Calculations on MgPd₂Al₅ (Immm) with r²SCAN yield a ρλ along the worst axis of 16.4 ×10⁻¹⁶ Ω m².
Calculations on Ba₂Zn₃In₄Ga (P-4m2) with r²SCAN yield a ρλ along the worst axis of 35.9 ×10⁻¹⁶ Ω m².
With r²SCAN, we obtain for Pd₃Ag₄ (Immm) a ρλ along the worst axis of 18.4 ×10⁻¹⁶ Ω m².
With r²SCAN, we obtain for SrMg₂In₃ (Cmcm) a ρλ along the worst axis of 29.6 ×10⁻¹⁶ Ω m².
With r²SCAN, we obtain for CaScGa₂Al₂ (P-3m1) a ρλ along the worst axis of 16.5 ×10⁻¹⁶ Ω m².
With r²SCAN, we obtain for Ti₂GeC MAX phase (P6₃/mmc) a ρλ along the worst axis of 15.3 ×10⁻¹⁶ Ω m².
With r²SCAN, we obtain for Sc₆Ni₂Ga (Immm) a ρλ along the worst axis of 41.5 ×10⁻¹⁶ Ω m².
Calculations on Y₂MnAg (P4/mmm) with r²SCAN yield a ρλ along the worst axis of 14.5 ×10⁻¹⁶ Ω m² and a current spin polarization of 43 %.
Calculations on Am₄S₇ (P-42m) with r²SCAN yield a ρλ along the worst axis of 63.2 ×10⁻¹⁶ Ω m² and a current spin polarization of -51 %.
With r²SCAN, we obtain for Er₅Pt₃ (P6₃/mcm) a ρλ along the worst axis of 27.3 ×10⁻¹⁶ Ω m².
With r²SCAN, we obtain for UNiC2 (P4/nmm) a ρλ along the worst axis of 77.8 ×10⁻¹⁶ Ω m² and a current spin polarization of -11 %.
Calculations on NiIr₂Ga₃ (P4/mmm) with r²SCAN yield a ρλ along the worst axis of 14.9 ×10⁻¹⁶ Ω m².
With r²SCAN+rVV10, we obtain for V₂CSe₂ (P-3m1) a ρλ along the worst axis of 415 ×10⁻¹⁶ Ω m².
Calculations on ZrTi₂Ni₂Pd₂As₄ (Pm) with r²SCAN yield a ρλ along the worst axis of 236 ×10⁻¹⁶ Ω m².
With r²SCAN, we obtain for Pd₅GeP (P4/mmm) a ρλ along the worst axis of 15.2 ×10⁻¹⁶ Ω m².
Calculations on CoNi₅ (Cmmm) with r²SCAN yield a ρλ along the worst axis of 8.11 ×10⁻¹⁶ Ω m² and a current spin polarization of 58 %.